compound; symmetry; case; functional; remark; result
alpha-quartz silica; -; P atom occupying an O lattice site, lowest-energy configuration for each charge state; HSE; "the supercell may bias an open shell's anisotropy; not checked against measurements"; "ε(0/-1) − E_VBM at ΔV/V = -1.5% (hydrostatic) 4.897 eV; ε(0/-1) − E_VBM at ΔV/V = +1.5% (hydrostatic) 4.866 eV; defect level E(0/-1) − Ev, (001) biaxial strain of -2% 4.924 eV; defect level E(0/-1) − Ev, (001) biaxial strain of +2% 4.807 eV; ε(0/-1) − E_VBM for the lowest-energy orientation under [100] uniaxial stress at -1% strain 4.899 eV; ε(0/-1) − E_VBM for the lowest-energy orientation under [100] uniaxial stress at +1% strain 4.869 eV"
polar orthorhombic hafnium oxide; No. 29; oxygen divacancy, lowest-energy configuration for each charge state; HSE; "its two charges lie on unlike sites or axes; not checked against measurements"; "ε(-2/-4) − E_VBM at ΔV/V = -1.5% (hydrostatic) 5.462 eV; ε(-2/-4) − E_VBM at ΔV/V = +1.5% (hydrostatic) 5.342 eV; defect level E(-2/-4) − Ev, (001) biaxial strain of -2% 5.436 eV; defect level E(-2/-4) − Ev, (001) biaxial strain of +2% 5.325 eV; (-2/-4) charge transition level above the VBM at -1% strain under uniaxial stress along [100] 5.386 eV; (-2/-4) charge transition level above the VBM at +1% strain under uniaxial stress along [100] 5.413 eV"